DFT results

compound & symmetry & system & functional & result \\
\hline
ScCa2TaO6 & Fm-3m & - & TPSS & electron effective mass 0.55 m_0 \\
HfMo5 & Cmmm & - & HSE06 & B0 245 GPa \\
Cr4Al11 & P-1 & under uniaxial strain of +1.2% in the [100] direction & r2SCAN & net magnetic moment μ 0.33 μB/atom \\
Fe5RhPd2 & I4/mmm & - & MACE-MPA-0 (machine-learned potential) & B0 169 GPa \\